Crystal & Space group & Method & Largest spin moment within a sphere [μB] \\
\hline
Mn1 S2 Sr1 & Cmcm, #63 & r²SCAN & 4.01 \\
AcMn3Ga4O12 & Im-3 & r²SCAN+U & 3.38 \\